BaAuO2 (P63/mmc), +2.25% shear strain between [0001] and [11-20]
functional: MACE-MPA-0 (machine-learned potential)
remark: without LO-TO splitting
top zone-centre optical mode: 650 cm⁻¹

BaRu2P2 (Fmmm)
functional: HSE12+SOC
V/N: 19.5 Å3/atom

Cu4TiAgPt4 (Pmmm, #47), -1.5% biaxial strain parallel to (100)
functional: PBEsol
remark: without LO-TO splitting
top zone-centre optical mode: 273 cm⁻¹

AuScBa2O6 (Fm-3m, #225)
functional: PBEsol
hole effective mass mh* harmonically averaged over directions: 2.726 m_e
G_Hill: 87.56 GPa
Young's modulus (Voigt–Reuss–Hill average): 220.3 GPa
C11: 278.8 GPa
C12: 88.02 GPa

AlGa3Sb3N (Pmm2, #25)
functional: HSE06
B0: 65 GPa

CaSrBa2S4 (Cmmm, #65)
functional: vdW-DF-C09
V/N: 28.8 Å3/atom

In2Ga2P2SbAs (P2)
functional: HSE06
V/N: 25.7 Å3/atom

Cu2ZnTiS4 (I-42m)
functional: PBEsol
remark: doubtful
ε(0): 14.7

ZrSn2GeO8 (I-4)
functional: SG4
electron band mass: 0.28 m_e

YLi3As2 (P-3m1, #164)
functional: PBEsol
remark: doubtful: the gap is so narrow that the bands may be crossed or inverted
computed smallest direct gap: 1.090 eV

RuV2 (C2/m, #12)
functional: r2SCAN
density of states within about 0.4 eV of the Fermi energy: 0.746 states/eV per atom

GaIr2Ta (P4/mmm, #123)
functional: BEEF-vdW
density of states within about 0.2 eV of the Fermi energy: 0.415 states/eV per atom
Fermi-surface average of vF: 7.104 10⁵ m/s

GaNi2Ta (P4/mmm, #123)
functional: vdW-DF-C09
formation enthalpy: -0.32 eV per atom

HfZrAu8 (P4/m)
functional: HSE06
remark: doubtful
density of states within about 0.2 eV of the Fermi energy: 0.232 states/eV per atom

MgGeP2 (I-42d, #122), under biaxial strain of +2% in the (100) plane, other dimensions fixed
functional: HISS+SOC
computed band gap: 2.47 eV
expt.: unstrained MgGeP2 (sphalerite, F-43m): band gap 2.0 eV

Pt4V3Ta (I4/mmm, #139)
functional: r2SCAN
V/N: 14.6 Å3/atom